| Crystal | Symmetry | Functional | Result |
|---|---|---|---|
| CsBa2IO6 | R-3 | r²SCAN | m_e* 0.63 mₑ |
| Zn6NbTi | P4/mmm | r²SCAN | number of 3d electrons per titanium atom in filled states 3.4; Ti 3d-band center vs. E_F (occupied states) -1.22 eV; number of 4d electrons per niobium atom in filled states 5.4; Nb 4d-band center vs. E_F (occupied states) -1.65 eV; number of 3d electrons per zinc atom in filled states 10; Zn 3d-band center vs. E_F (occupied states) -7.18 eV |